hexagonal Zn6ZrLu in P-6m2, #187 by MACE-MPA-0 (machine-learned potential) (remark: doubtful: the cell is unstable against strain in DFT) → single-crystal elastic constant C44 40.06 GPa, νH 0.404
trigonal Zn5Cd3S6Se2 in P3m1, #156 by MACE-MPA-0 (machine-learned potential) → single-crystal elastic constant C44 14.80 GPa, νH 0.338, polycrystalline longitudinal sound velocity 4.281 km/s, polycrystalline transverse sound velocity 2.119 km/s, Debye temperature ΘD from the average sound velocity 248.1 K
rhombohedral Al3NiW2 in R-3m, #166 by EAM (force field) (remark: doubtful: it relaxed to a cell whose proportions differ from the given one's by over 8%) → single-crystal elastic constant C44 59.28 GPa, νH 0.348, polycrystalline longitudinal sound velocity 5.274 km/s, polycrystalline transverse sound velocity 2.543 km/s, Debye temperature ΘD from the average sound velocity 343.1 K
GeAl2ZrO6 in P-3m1 by MACE-MPA-0 (machine-learned potential) (remark: doubtful: it relaxed to a cell whose proportions differ from the given one's by over 8%) → single-crystal elastic constant C44 90.91 GPa, νH 0.327, polycrystalline longitudinal sound velocity 7.158 km/s, polycrystalline transverse sound velocity 3.630 km/s, Debye temperature ΘD from the average sound velocity 543.8 K
tetragonal ordered In0.8Al0.2N in I-4m2, #119 by MACE-MPA-0+D3(BJ) (machine-learned potential) → single-crystal elastic constant C44 75.82 GPa, νH 0.326, Vickers hardness (empirical model) 7.994 GPa, polycrystalline longitudinal sound velocity 5.675 km/s, polycrystalline transverse sound velocity 2.883 km/s, Debye temperature ΘD from the average sound velocity 394.5 K
rhombohedral NdCsSe2 in R-3m, #166 by SevenNet-l3i5 (machine-learned potential) → single-crystal elastic constant C44 15.95 GPa, νH 0.277, polycrystalline longitudinal sound velocity 3.148 km/s, polycrystalline transverse sound velocity 1.749 km/s, Debye temperature ΘD from the average sound velocity 176.5 K
tetragonal ordered Pd2Ge0.5Si0.5 in P4/mmm, #123 by PET-OMat-S (machine-learned potential) → single-crystal elastic constant C44 46.37 GPa, νH 0.368, polycrystalline longitudinal sound velocity 4.664 km/s, polycrystalline transverse sound velocity 2.132 km/s, Debye temperature ΘD from the average sound velocity 282.2 K
AgCd2InO4 in I-42m by DFT (PBEsol) → single-crystal elastic constant C44 14.38 GPa, νH 0.462
In4PAs2Sb in I-4 by PET-OMAD-S (machine-learned potential) → single-crystal elastic constant C44 33.01 GPa, νH 0.298, Vickers hardness (empirical model) 3.724 GPa, polycrystalline longitudinal sound velocity 3.959 km/s, polycrystalline transverse sound velocity 2.125 km/s, Debye temperature ΘD from the average sound velocity 230.1 K
TaWMo3 in I4mm by EAM (force field) → single-crystal elastic constant C44 114.9 GPa, νH 0.311, polycrystalline longitudinal sound velocity 5.567 km/s, polycrystalline transverse sound velocity 2.917 km/s, Debye temperature ΘD from the average sound velocity 384.5 K
rhombohedral ordered Mg0.5Hg0.5S in R-3m, #166 by DFT-LDA → single-crystal elastic constant C44 -21.80 GPa
Al8Si in I4/mmm by PET-MAD-S 1.6 (machine-learned potential) → single-crystal elastic constant C44 29.37 GPa, νH 0.375, polycrystalline longitudinal sound velocity 6.472 km/s, polycrystalline transverse sound velocity 2.892 km/s, Debye temperature ΘD from the average sound velocity 388.1 K
rhombohedral InCsO2 in R3m, #160 by PET-OMAD-S+D3(BJ) (machine-learned potential) → single-crystal elastic constant C44 18.91 GPa, νH 0.318, polycrystalline longitudinal sound velocity 4.565 km/s, polycrystalline transverse sound velocity 2.357 km/s, Debye temperature ΘD from the average sound velocity 309.8 K
Sn2Ge9Si in P3m1 by SevenNet-0 (machine-learned potential) → single-crystal elastic constant C44 8.93 GPa, νH 0.389, Vickers hardness (empirical model) 1.597 GPa, polycrystalline longitudinal sound velocity 3.407 km/s, polycrystalline transverse sound velocity 1.453 km/s, Debye temperature ΘD from the average sound velocity 166.3 K
cubic Mo2VNb in Fm-3m, #225 by DFT (PBEsol) → single-crystal elastic constant C44 63.28 GPa, νH 0.343, polycrystalline longitudinal sound velocity 6.142 km/s, polycrystalline transverse sound velocity 3.005 km/s, Debye temperature ΘD from the average sound velocity 405.9 K
trigonal Zn2In2MgSr in P-3m1, #164 by PET-OMAD-S (machine-learned potential) → single-crystal elastic constant C44 13.22 GPa, νH 0.330, polycrystalline longitudinal sound velocity 3.358 km/s, polycrystalline transverse sound velocity 1.691 km/s, Debye temperature ΘD from the average sound velocity 198.4 K